Simulation summary

Crystal & Symmetry & System & Method & Remark & Result \\
\hline
PtAl2 & Fm-3m & Li on Al's site, rich limits set by the pure elements or spontaneous vacancies, ignoring other compounds & PBEsol on r2SCAN geometries & not checked against measurements & solution energy (Pt-rich, Li from bulk Li) -0.41 eV; solution energy (Al-rich, Li from bulk Li) 0.89 eV \\
orthorhombic Ta$_2$Bi$_2$SrO$_9$ & Cmc2$_1$ & point defect $\mathrm{Ga_{Sr}}$, atoms exchanged with reservoirs of the pure elements & rev-vdW-DF2 with HSE06 band edges & not checked against measurements & formation energy with Fermi level in mid gap 4.39 eV; most stable charge with Fermi level in mid gap 1 e \\
alpha-cristobalite SiO$_2$ (101) surface carrying 4.9 × 10¹⁴ single silanols/cm² & - & band of the O-H stretch of hydrogen-bonded OH bonded to Si (one mode per cell) at the reacting site before the step O-Ru(C5H5)* + H2O + H2O → O-Ru(OH)* + CpH + H2O (earlier: RuCp2 binds at O-H and loses Cp as CpH), cell covering 1.6 square nanometres & GGA-PBEsol & not checked against measurements; rough, from few k-points & infrared intensity (per cell, summed over both in-plane directions) 1500 km/mol \\
CH$_2$CHCH$_2$-precovered Rh(111) (3.0 CH$_2$CHCH$_2$ per nm²) with adsorbed N$_2$ & - & 1.01 nm² of surface per periodic cell & r2SCAN+rVV10//rev-vdW-DF2 & the same calculation in rev-vdW-DF2 missed its lab check on clean surfaces; the slab's lower magnetic state isn't used & adsorption energy (negative if bound) -0.73 eV; change in adsorption energy from the clean surface (positive if weaker) 0.03 eV \\
amorphous Ga-Zn oxide (Ga:Zn = 2:1) & - & O atom (bonded to 3 Ga; 2.93 Å from the defect) at an O vacancy (charge 0; the missing O was bonded to 3 Ga; nearest metals Ga at 1.4 Å, Ga at 1.5 Å, Ga at 2.8 Å, Ga at 3.4 Å and Ga at 3.6 Å) & r²SCAN & not checked against measurements; a learned potential made the glass; includes a lasting rearrangement of the glass; with the core hole its sign may differ & initial-state O 1s binding-energy shift (relative to its element's mean in the defect-free film) -0.29 eV; initial-state O 1s binding-energy shift (relative to the same atom without the defect) -0.28 eV \\
free-standing (010) slab of polar orthorhombic (Pca21) Hf$_{0.5}$Zr$_{0.5}$O$_2$ with 6 cation layers & - & polar axis c, Hf and Zr in alternate planes, 2×1 cell, bare, doped with 1 Ge for Hf per 53 Å² cell, dopants in the middle layers & r2SCAN+rVV10 & not checked against measurements & mean effective coordination number of Ge 4.9; mean bond length of Ge 1.852 Å; mean Bader charge of Ge 2.47 e; mean change in the bond vectors far from the dopants 0.14 Å \\
zinc-blende SiGe & F-43m & C on Si's site next to a vacancy of Si, an ordered alloy, charge -1, Cs symmetry, local vibrational mode: the 2nd highest of 3 & HSE06 at r2SCAN's lattice & the ground state's spin is unsure; the cell may be too small & harmonic wavenumber (64-site cell, one k-point) 520 cm-1 \\
Ti & P6$_3$/mmc & self-supporting film (orientation (0001), thickness 2.32 nm), 10-layer slab at 300 K, current in the [11$\bar{2}$0] direction & RPBE on rescaled r2SCAN geometries & not checked against measurements; functionals differ widely on its moments & ballistic conductance per width (Fermi level shifted by -0.2 eV) 17.7 G₀/nm; ballistic conductance per width (Fermi level shifted by -0.1 eV) 16.4 G₀/nm; ballistic conductance per width (Fermi level shifted by +0.1 eV) 22.8 G₀/nm; ballistic conductance per width (Fermi level shifted by +0.2 eV) 30.2 G₀/nm \\
the aqueous cleavage of the Y-O bond of Y(OH)2(H2O)-OY(OH)2(H2O) (a cluster model of Y2O3) by F⁻ & - & 3 further explicit waters, etchant at 1 mol/L, a path on which the metal first binds the new group & ωB97M-V/C-PCM//B3LYP-D4 & this method missed its lab check; includes the metal's uptake of water; the metal may hold too few waters; forms with a further bridge, which can be much lower, were left out & Gibbs energy of the first transition state relative to the separated reactants (Y-F forms, 25 °C) -86.4 kJ/mol; Gibbs energy of the product complex relative to the separated reactants (25 °C) -115.6 kJ/mol \\
bare rutile SnO2(110) & - & band of the Sn-Cl stretch of Cl bonded to Sn (one mode per cell) at the reacting site after the step HfCl4 → HfCl3* + Cl*, 1.3 nm² cell & GGA-PBEsol & not checked against measurements; the product may have lower forms; less sure, as it couples to atoms that were held; rough, from few k-points & infrared intensity (per cell, summed over both in-plane directions) 2.7 km/mol \\
a-InGaZnO (In:Ga:Zn = 1:1:4) & - & O atom (of a hydroxyl; neighbours Zn at 1.97 Å (which has 5 O), Zn at 2.07 Å (5 O), Zn at 2.09 Å (5 O); H at 0.970 Å; 0.97 Å from the defect) at interstitial H (charge +1; as a hydroxyl; nearest metals Zn at 2.4 Å, Zn at 2.4 Å, Zn at 2.5 Å, Zn at 2.7 Å and In at 2.7 Å), convolved with a 1 eV broadening function, energies calibrated on the observed peak of ZnO & LAK with a full core hole on r2SCAN geometries & not checked against measurements; a learned potential made the glass & peak cross-section of the O K-edge absorption (1st of 3 peaks) 0.88 Mb; peak cross-section of the O K-edge absorption (2nd of 3 peaks) 1.23 Mb; peak cross-section of the O K-edge absorption (3rd of 3 peaks) 0.69 Mb \\
tetragonal-phase Hf$_{0.5}$Zr$_{0.5}$O$_2$ with space group P42/nmc & - & epitaxially strained to the (101) plane of the polar phase at -3% biaxial strain, in its own lowest-energy orientation, single Hf$_{16}$Zr$_{16}$O$_{64}$ SQS & HSE06 on r2SCAN+rVV10 geometries & not checked against measurements & highest filled level relative to the polar Pca21 film's (aligned at the anions) -0.03 eV; lowest empty level relative to the polar Pca21 film's (aligned at the anions) 0.15 eV \\
wurtzite AlN & - & $\mathrm{Ti_{Al}}$-$\mathrm{Li_{Al}}$, charge -2, spin 1/2, about Cs symmetry, nucleus: Al with 4 N at 1.85 to 1.90 Å, 3.21 Å from the atom with the most spin, mean of 2 alike & HSE & the isotropic part lacks core polarization & isotropic ²⁷Al hyperfine coupling a 9.01 MHz; axial ²⁷Al hyperfine coupling b (A∥ = a + 2b) 0.86 MHz \\
amorphous ternary oxide containing indium and gallium in a mole ratio of 1 to 1 & - & O atom (neighbours Ga at 1.94 Å (which has 3 O), In at 2.13 Å (5 O), In at 2.17 Å (6 O); 2.64 Å from the defect) at an O vacancy holding one H (charge -1; as H on metal; the missing O was bonded to 2 In and 2 Ga; nearest metals Ga at 1.9 Å, In at 2.1 Å, In at 2.2 Å, Ga at 2.3 Å and Ga at 3.6 Å) & LAK on r2SCAN geometries & such values missed their lab check; a learned potential made the glass; metals trap two of the electrons, and in HSE06 such forms are almost never as stable as charge +1 & quadrupole coupling C_Q of ¹⁷O 4.89 MHz; field-gradient asymmetry η 0.21 \\
reaction (Cp)* → cyclo[CCHCHCHCH]* + H* on Si-terminated hexagonal MoSi2(10-11) & - & - & harmonic transition-state theory on RPBE//rev-vdW-DF2 & - & log10 of the forward rate constant in s⁻¹ (200 °C) -2.5; log10 of the forward rate constant in s⁻¹ (300 °C) 0.1; log10 of the forward rate constant in s⁻¹ (400 °C) 1.9; log10 of the backward rate constant in s⁻¹ (300 °C, per site at unit coverages) -2.6 \\
amorphous InGaZnO4 of low density (5.24 g/cm³) & - & O atom (bonded to 2 Ga and 1 Zn; to 1 In, 2 Ga and 1 Zn without the defect; 3.11 Å from the defect) at an O vacancy with one H 4.2 Å away (charge -1; as H on metal; the missing O was bonded to 2 In and 1 Zn; the metals nearest to the vacant site are In at 1.6 Å, In at 1.8 Å, Zn at 2.2 Å, Zn at 2.6 Å and In at 3.4 Å) & r²SCAN & such values missed their lab check; a learned potential made the glass; metals trap two of the electrons, and in HSE06 such forms are almost never as stable as charge +1 & quadrupole coupling C_Q of ¹⁷O 4.29 MHz; field-gradient asymmetry η 0.69 \\